With HSE06, we obtain for the V_Si–V_C complex in 4H-silicon carbide (P63mc, hexagonal) (4H polytype, charge -3, spin 1/2, on the hexagonal site of C and the quasi-cubic site of Si, about Cs symmetry, nucleus: Si with 4 C at 1.87 to 1.90 Å, 6.2 Å from the atom with the most spin, mean of 2 alike) a net spin on the atom (in its Voronoi cell) of 0.010 electrons, a net s spin on the atom (in its PAW sphere) of 0.002 electrons, a net p spin on the atom (in its PAW sphere) of 0.003 electrons and a net d spin on the atom (in its PAW sphere) of 0.001 electrons.
With r2SCAN+rVV10, we obtain for SiF4 on amorphous Al2O3 bearing 7.2 nm⁻² F (coverage 0.90 per nm², intact) (remark: not checked against measurements; one small patch, and a learned potential made the glass; the surface is metastable, as it has a lower form; at best metastable, as a reacted form is lower in r2SCAN+rVV10; a bond of the surface opens) an adsorption energy (negative if bound) of -1.12 eV.